DFT-LDA run on Mg₃ZnO₄ in R3m, N(O) center (site 1 of 8), N doping level: 4.17% finished: total magnetization of the cell = 1 μB, largest local spin magnetic moment μ_spin = 0.473 μB
EAM (force field) run on Pd₃Au₅ in Cmmm finished: θD^el = 193.6 K
PET-OMAD-S (machine-learned potential) run on In2S in R-3m, Cd substituting for In (3-fold site), 1 in 16 finished: energy of substitution = -0.07 eV
DFT (PBEsol) run on W₃MoSeTe₇ in P3m1, V(W)⁰ center (site 2 of 3), 36-atom simulation cell finished: calculated energy of the lowest unoccupied state relative to the highest occupied state = 0.000 eV
DFT (PBEsol) run on BaInTeO6 in P312 finished: lowest zone-centre optic mode frequency (negative when imaginary) = 92.67 cm-1
DFT (PBEsol) run on Ca₃PdCu in P2₁/m finished: lowest zone-centre optic mode frequency (negative when imaginary) = 60.04 cm-1
HSE06 hybrid DFT run on Hf2Ge in I4/mcm, Ru substituting for Hf, 1 in 16 finished: N(E) within ~0.4 eV of EF = 0.374 states/eV per atom
DFT (PBEsol) run on WCr₂PtN in P4/mmm, V(W)⁰ center, 40-atom simulation cell finished: N(E) within ~0.4 eV of EF = 0.898 states/eV per atom, total magnetization of the cell = 0.001 μB, largest local spin magnetic moment μ_spin = 1.133 μB